Simulation summary

r2SCAN gives Cl at the Σ7 (21-30)[0001] symmetric tilt grain boundary in hcp Ru (substituting for Ru, 3.28 solute atoms per nm²) (remark: the solute changed the boundary's structure) a min. Cl-Ru interatomic distance, d_min of 2.22 Å, a QTAIM (Bader) atomic charge of the Cl solute of -0.54 e and an additional expansion perpendicular to the boundary plane vs. the clean boundary of 0.00 Å.